First-principles data

crystal	space group	case	theory	result
InCd2NaS4	Pmn21	-	HSE	magnetic moment 0.00 μB per atom
MnZrO3	R-3	temperature: 300	Boltzmann equation in r2SCAN+U	mean width of the phonons, as a share of their frequency, at 300 K by the Boltzmann equation in r2SCAN+U 2.71 %; share of the lattice thermal conductivity that is tunnelling between modes at 300 K by the Boltzmann equation in r2SCAN+U 6.14 %